First-principles data

Compound & Symmetry & Functional & Remark & E$_{mix}$ (ref. Hf$_{2}$SnS$_{4}$Se$_{2}$ and Hf$_{2}$SnS$_{4}$Te$_{2}$, both Cm) [meV atom⁻¹] \\
\hline
Hf$_{2}$SnS$_{4}$TeSe & Cm & vdW-DF-C09 & doubtful: it includes the strain energy of another functional's geometry & -10.17 \\